{"formula": "hexagonal La2O3", "case": "silicon–yttrium defect pair (Si_La–Y_La), charge 0, spin 1/2, about Cs symmetry, nucleus: La with 7 O at 2.37 to 2.83 Å, 5.2 Å from the atom with the most spin", "xc": "DD-PBE0 on HSE06 geometries", "remark": "this charge is never the stable one; the isotropic part lacks core polarization", "isotropic HFCC for lanthanum-139 [MHz]": -7.95, "axial component T of the ¹³⁹La A-tensor (A∥ = a_iso + 2T) [MHz]": 3.41}